Simulation summary

A Zn atom (bonded to 4 O; 2.94 Å from the defect) at an O vacancy holding one H (charge +1; as H on metal; the missing O was bonded to 1 In, 1 Ga and 1 Zn; nearest metals Ga at 1.6 Å, Zn at 2.1 Å, In at 2.5 Å, Zn at 3.0 Å and In at 3.6 Å) in low-density non-crystalline InGaZnO4 (mass density 5.24 g/cm³) was studied in r2SCAN meta-GGA (remark: such values missed their lab check; a learned potential made the glass), where its quadrupole coupling C_Q of ⁶⁷Zn equals 26.5 MHz and its field-gradient asymmetry η equals 0.72.